Computed values

Ti2Cu (No. 139); DFT-r2SCAN; lattice constant a: 2.923 Å; lattice constant c: 10.71 Å [expt.: a = 2.943 Å (MoSi2 type)]
ZnCdO2 (No. 123), (110) slab, 11.5 Å slab; DFT-r2SCAN; electron affinity: 4.40 eV
In, (0001) film, about 14 Å thick; DFT-PBE; density of states within about 0.2 eV of the Fermi level: 0.496 states/eV per atom
K8SnPbI12 (P2/m); DFT-PBEsol; density: 4.039 g/cm³; mean distance to the nearest neighbour: 3.338 Å; lattice constant a: 9.865 Å; lattice constant b: 4.494 Å; lattice constant c: 20.05 Å; β of the conventional cell: 90.11 °
NbSiC2 (P63mc), Ga substituting for Si, 1 in 8; DFT-PBEsol; lattice constant a: 3.232 Å; lattice constant c: 10.89 Å; mean distance from the doped site to its 4 nearest neighbours: 2.066 Å; change in volume per atom: 1.226 %
Te2Se (C2), (100) surface, 7.2 Å film; DFT-r2SCAN (remark: doubtful: it includes the strain energy of another functional's geometry); surface energy: 0.08 J/m2
MgTiAgTl, (110) film, about 10 Å thick, with Pb for the outermost Tl; optB88-vdW (remark: doubtful); density of states at the Fermi level: 0.768 states/eV per atom
Ta3Al5 (No. 123), Si_{Al} center (next to 6 Al and 6 Ta), 1 in every 20 substituted; DFT-PBE; lattice constant a: 3.973 Å; lattice constant c: 8.284 Å; mean distance from the doped site to its 12 nearest neighbours: 2.836 Å; change in volume per atom: -0.534 %